Compound	Case	Method	Remark	Result
structurally reorganized variant of NH2- and NH-bearing amorphous Si3N4	one impact of a neutral 25 eV O atom, incidence along the surface normal, impact parameter 1.12 Å with respect to N at 4.2 Å depth and 0.41 Å with respect to Si at 5.2 Å depth, surface temperature 0 K, depth counted downward from the top host atom	r2SCAN molecular dynamics	one trajectory, not a mean; a learned potential made the glass	kinetic energy of the projectile (at 245.6 fs) 0.23 eV
pristine molybdenum (110) surface	one impact of a neutral 25 eV Xe atom, impact along the surface normal, target point offset 0.1 Å from the highest Mo, initial lateral distances 0.10 Å to top Mo and 1.47 Å to subsurface Mo (2.1 Å deep), substrate temperature 0 K, at the time of maximum force on the incident particle	r2SCAN molecular dynamics	the total energy wasn't well conserved; one trajectory, not a mean	kinetic energy of the projectile 6.39 eV
bare Si(100), with buckled dimers (p(2×2))	one impact of a neutral 75 eV Ar atom, incident along the normal, aimed at a point 0.1 Å from the middle of the widest gap between the top atoms, on a line that passes 2.00 Å from Si 1.4 Å below the top and 0.10 Å from Si 2.7 Å below the top, slab at 0 K, depths below the host's highest atom, negative above it	r2SCAN molecular dynamics	one trajectory, not a mean	kinetic energy of the projectile (at 0.7 fs) 75.03 eV; kinetic energy of the projectile (at 4.1 fs) 74.98 eV; kinetic energy of the projectile (at 7.5 fs) 74.67 eV; kinetic energy of the projectile (at 10.9 fs) 73.50 eV; kinetic energy of the projectile (at 14.4 fs) 69.81 eV; kinetic energy of the projectile (at 18 fs) 61.06 eV
monoclinic HfO2(-111) after fluorination to a coverage of 18.3 F/nm²	one impact of a neutral 25 eV Cl atom, normally incident, aimed 1.14 Å from F at height 1.0 Å and 1.30 Å from Hf at depth 0.5 Å, substrate temperature 0 K, depths relative to the highest substrate atom, negative above it	r2SCAN molecular dynamics	one trajectory, not a mean	kinetic energy of the projectile (at 0.8 fs) 25.05 eV; kinetic energy of the projectile (at 6.2 fs) 25.06 eV; kinetic energy of the projectile (at 11.6 fs) 24.64 eV; kinetic energy of the projectile (at 17.1 fs) 21.49 eV; kinetic energy of the projectile (at 23.3 fs) 16.54 eV; kinetic energy of the projectile (at 30.4 fs) 11.36 eV
rearranged form of amorphous SiO2 with F	one impact of a neutral 50 eV Ar atom, incident along the normal, aimed at a point 0.1 Å from the highest Si atom, on a line that passes 0.89 Å from F 0.8 Å above the top and 0.10 Å from Si 0.4 Å below the top, slab at 0 K, depths below the host's highest atom, negative above it	r2SCAN molecular dynamics	one trajectory, not a mean; a learned potential made the glass	kinetic energy of the projectile (at 0.8 fs) 50.01 eV; kinetic energy of the projectile (at 5 fs) 49.89 eV; kinetic energy of the projectile (at 9.2 fs) 48.37 eV; kinetic energy of the projectile (at 13.6 fs) 39.47 eV; kinetic energy of the projectile (at 18.7 fs) 25.36 eV; kinetic energy of the projectile (at 24.7 fs) 11.44 eV